Computed values

According to r2SCAN+rVV10, tetragonal GeO2(110) with a Zr(10-11) overlayer, coincidence cell 3 has a minimum atom–atom distance between film and substrate of 2.07 Å and a dipole-induced potential shift at the interface of -1.34 eV.

According to r2SCAN+rVV10 with HSE06 band edges, the Ba4As2O(001)/WO3(001) interface has a valence band offset ΔE_v (positive if lower in WO3) of 2.33 eV and a conduction band offset ΔE_c (positive if lower in WO3) of 1.80 eV.

According to r2SCAN+rVV10 with HSE06 band edges, the YN(100)/InGaO3(10-12) interface has a valence band offset ΔE_v (positive if lower in InGaO3) of 3.18 eV and a conduction band offset ΔE_c (positive if lower in InGaO3) of 0.953 eV.

At the r2SCAN+rVV10 level, SrHBr(001) with a hexagonal Si3N4(10-10) overlayer shows an ideal work of separation of 0.471 J/m², a minimum atom–atom distance between film and substrate of 2.40 Å and a dipole-induced potential shift at the interface of 0.660 eV.

According to r2SCAN+rVV10, CuNbO3(110) with an Ag3PS4(100) overlayer has an ideal work of separation of 0.835 J/m², a minimum atom–atom distance between film and substrate of 2.13 Å and a dipole-induced potential shift at the interface of -0.787 eV.

At the HSE06 with r2SCAN's spin-orbit shift level, a SrFI/PdSe2 heterobilayer shows a calculated band gap E_g of PdSe2 of 2.25 eV and a calculated band gap E_g of SrFI of 5.42 eV.

At the r2SCAN+rVV10 with HSE06 band edges level, the orthorhombic SrZrO3(010)/ZnRh2O4(100) interface shows a valence band offset ΔE_v (positive if lower in ZnRh2O4) of -0.316 eV and a conduction band offset ΔE_c (positive if lower in ZnRh2O4) of 2.05 eV.

At the r2SCAN+rVV10 level, rhombohedral GeTe(11-20) with a Lu2Sn2O7(110) overlayer shows an ideal work of separation of 0.917 J/m², a minimum atom–atom distance between film and substrate of 1.87 Å and a dipole-induced potential shift at the interface of -1.56 eV.

At the r2SCAN+rVV10 level, V6C5 (P3_112, trigonal) shows a r2SCAN+rVV10 work of adhesion W_ad with Mg(0001) of 2.07 J/m², an interfacial energy γ with the magnesium (0001) surface calculated using r2SCAN+rVV10 of 0.96 J/m² and a wetting ratio with the magnesium (0001) surface calculated using r2SCAN with the rVV10 van der Waals correction of 1.464.

At the r2SCAN+rVV10 level, R-3 ZnGeO3(0001) on P63/mmc MoSe2(0001) shows an ideal work of separation of 0.472 J/m², a minimum atom–atom distance between film and substrate of 2.79 Å and a dipole-induced potential shift at the interface of 0.468 eV.

According to r2SCAN+rVV10, SiB3(110) with an Ar(111) overlayer has an ideal work of separation of 0.172 J/m², a minimum atom–atom distance between film and substrate of 3.28 Å and a dipole-induced potential shift at the interface of -0.280 eV.

According to r2SCAN+rVV10, Cu3Au(111) with a MoSi2(110) overlayer has an ideal work of separation of 3.05 J/m², a minimum atom–atom distance between film and substrate of 2.53 Å and a contact potential difference of -0.792 eV.

According to r2SCAN+rVV10, R-3m MoB2(10-11) on P4/nmm InBi(001) has an ideal work of separation of 2.10 J/m², a minimum atom–atom distance between film and substrate of 2.37 Å and a contact potential difference of 0.000689 eV.

According to r2SCAN+rVV10 with HSE06 band edges, the SrMg2As2(0001)/Cs2SnCl6(111) interface has a valence band offset ΔE_v (positive if lower in Cs2SnCl6) of 2.77 eV and a conduction band offset ΔE_c (positive if lower in Cs2SnCl6) of 0.705 eV.

At the r2SCAN+rVV10 level, P63/mmc PtSn(10-11) on Pm-3m MgPd(100) shows an ideal work of separation of 2.89 J/m², a minimum atom–atom distance between film and substrate of 2.60 Å and a contact potential difference of 0.259 eV.

According to r2SCAN+rVV10 with HSE06 band edges, the Na2HgO2(110)/BaSnO3(110) interface has a valence band offset ΔE_v (positive if lower in BaSnO3) of 0.521 eV and a conduction band offset ΔE_c (positive if lower in BaSnO3) of 0.727 eV.

At the r2SCAN+rVV10 level, LiOH(001) with a rhombohedral LaAlO3(01-12) overlayer shows a minimum atom–atom distance between film and substrate of 0.995 Å.

According to r2SCAN+rVV10 with HSE06 band edges, monolayer GaS on Sc(0001) (remark: the sheet didn't stay whole; this method failed a lab check: a barrier's change between two contacts, against spectra) has a Schottky barrier Φ_n of 1.46 eV and a Schottky barrier Φ_p of 1.81 eV.

At the r2SCAN+rVV10 with HSE06 band edges level, the SrSiO3(11-1)/InSe(0001) (P6_3/mmc) interface shows a valence band offset ΔE_v (positive if lower in InSe) of -2.54 eV and a conduction band offset ΔE_c (positive if lower in InSe) of 2.80 eV.

According to r2SCAN+rVV10 with HSE06 band edges, R-3m NaTmS2(0001) on I-42d CuAlSe2(101) (remark: 4f levels left out) has a valence band offset ΔE_v (positive if lower in CuAlSe2) of 1.75 eV and a conduction band offset ΔE_c (positive if lower in CuAlSe2) of 2.60 eV.

At the r2SCAN level, amorphous HfSiO4 on GaN (remark: a learned potential made the glass) shows a gate insulator density ρ_ins of 5.17 g cm⁻³ and an ion-clamped dielectric constant of the insulator of 2.93.

According to r2SCAN, InRu on amorphous HfO2 (remark: a learned potential made the glass) has a metal work function after separation from the dielectric of 4.15 eV and a W_sep (unrelaxed) of 0.661 J/m².

According to r2SCAN+rVV10, Sb2Te2Se(0001) with a Cs2SnCl6(111) overlayer has an ideal work of separation of 0.197 J/m², a minimum atom–atom distance between film and substrate of 3.75 Å and a dipole-induced potential shift at the interface of -0.231 eV.

At the r2SCAN+rVV10 level, NiB(110) with a MgCu2(111) overlayer, coincidence cell 4 shows an ideal work of separation of 3.04 J/m², a minimum atom–atom distance between film and substrate of 2.18 Å and a contact potential difference of -0.265 eV.

According to r2SCAN+rVV10 with HSE06 band edges, the 4H SiC(0001)B/CaMg2N2(0001) interface, coincidence cell 2 has a valence band offset ΔE_v (positive if lower in CaMg2N2) of -0.761 eV and a conduction band offset ΔE_c (positive if lower in CaMg2N2) of -0.926 eV.

At the r2SCAN+rVV10 level, NaLuS2(0001) with a Na2S(111) overlayer shows an ideal work of separation of 0.634 J/m², a minimum atom–atom distance between film and substrate of 2.66 Å and a dipole-induced potential shift at the interface of 1.11 eV.

At the r2SCAN+rVV10 level, Bi2Ru2O7(111) with a Ru(0001) overlayer shows an ideal work of separation of 2.74 J/m², a minimum atom–atom distance between film and substrate of 2.02 Å and a contact potential difference of 1.36 eV.

According to r2SCAN+rVV10 with HSE06 band edges, a Cu(111) contact to Er2O2Se(0001) (remark: this method failed a lab check: a barrier's change between two metals on one substrate; 4f levels left out) has a Schottky barrier Φ_n of 1.70 eV and a Schottky barrier Φ_p of 1.27 eV.

At the r2SCAN level, ZrSi/BAs(001) shows an interfacial energy σ of 0.668 J/m².

According to r2SCAN+rVV10, Pm-3m VIr3(100) on Fm-3m YSe(100) has an ideal work of separation of 2.68 J/m², a minimum atom–atom distance between film and substrate of 2.81 Å and a contact potential difference of 2.61 eV.

According to r2SCAN, harmonic, Cd2Ge2As3N (C2) has a lowest Γ-point optical phonon frequency (r2SCAN, negative if imaginary) of 52 cm⁻¹, a highest q = 0 phonon frequency from the analytic part of the r2SCAN dynamical matrix of 618 cm⁻¹, an ω_min at cell-doubling q-points (r2SCAN, negative if imaginary) of 36 cm⁻¹, a most negative vibrational frequency with the r2SCAN meta-GGA (0 if all frequencies are real) of 0 cm⁻¹, a maximum phonon frequency (r2SCAN) of 642 cm⁻¹ and a first moment of the normalized r2SCAN phonon density of states of 200 cm⁻¹.

According to r2SCAN+rVV10, C2/m As2Te3(100) on P63/mmc YCuO2(10-10) has an ideal work of separation of 0.339 J/m², a minimum atom–atom distance between film and substrate of 2.81 Å and a dipole-induced potential shift at the interface of -0.00665 eV.